{"formula": "monoclinic Zn2HfSnO6", "sg": "Cm, no. 8", "xc": "DFT (PBE)", "ΔEf [eV/atom]": -2.08}
{"formula": "tetragonal Na2Li4CdCl8", "sg": "I4/mmm, no. 139", "xc": "r2SCAN meta-GGA", "remark": "doubtful: it includes the strain energy of another functional's geometry", "enthalpy of mixing ΔH_mix from the Fm-3m end members Na6CdCl8 and Li6CdCl8 [meV atom⁻¹]": 22.30}
{"formula": "(11-20) 4H-ZnS surface", "case": "thickness t = 9.5 Å", "xc": "r2SCAN meta-GGA", "ionization energy [eV]": 6.39, "measured": "ZnS (phase not stated): ionisation energy 7.5 eV (photothreshold)"}
{"formula": "trigonal NbSSe", "sg": "P-3m1, no. 164", "case": "Fe substitutional on Nb, on 1 of 8 sublattice sites", "xc": "rev-vdW-DF2", "remark": "doubtful", "a [angstrom]": 3.358, "c [angstrom]": 12.26, "average of the 6 shortest interatomic distances from the doping site [angstrom]": 2.414, "ΔV/V (per-atom volumes) [%]": -1.595}
{"formula": "orthorhombic LiLaSnP2", "sg": "Pmmm, no. 47", "case": "neutral Sn monovacancy, 30-atom supercell", "xc": "DFT (PBEsol)", "average nearest-neighbor outward relaxation at the defect site [angstrom]": -0.143, "largest atomic shift in the host crystal [angstrom]": 0.312}
{"formula": "Pt3Cu", "sg": "Pmmm", "case": "(110) surface, 9.0 Å film", "xc": "WC", "electron work function [eV]": 5.70}
{"formula": "(11-20) rhombohedral MgSnAs2 surface", "sg": "R3m, no. 160", "case": "thickness t = 6.4 Å", "xc": "DFT (PBEsol)", "remark": "doubtful", "DOS near EF (about ±0.2 eV) [states/eV per atom]": 0.282}
{"formula": "IrSi", "case": "(100)-oriented film, thickness ≈ 8 Å", "xc": "r2SCAN meta-GGA", "DOS near EF (about ±0.2 eV) [states/eV per atom]": 0.552}